[ωB97M-V/SMD//B3LYP-D4] first intermediate in the aqueous cleavage of the Si-F bond of Si(OH)3-F by water, 2 further explicit waters, in pure water, associative path; at this point: adduct: Wiberg bond order between the central Si and the leaving F = 0.52, IAO charge on the central Si atom = 1.94 e, IAO partial charge of the leaving fluorine atom = -0.64 e